DFT results

We ran optB86b-vdW on r2SCAN geometries on dissolved Na in TaN (P-62m) (rich limits set by the pure elements or spontaneous vacancies, ignoring other compounds) (remark: not checked against measurements; may not be converged with the cell's size; this route is in doubt) and found that its equilibrium activation energy of diffusion as an interstitial, from its most stable site (Ta-rich) is 8.93 eV and its equilibrium activation energy of diffusion as an interstitial, from its most stable site (N-rich) is 11.61 eV.
When dissolved Cr in TaSi2 (P6222) (rich limits set by the pure elements or spontaneous vacancies, ignoring other compounds) is calculated with r2SCAN meta-GGA (remark: not checked against measurements; this route is in doubt), the equilibrium activation energy of diffusion as an interstitial, from its most stable site (Ta-rich) is 4.25 eV and the equilibrium activation energy of diffusion as an interstitial, from its most stable site (Si-rich) is 5.16 eV.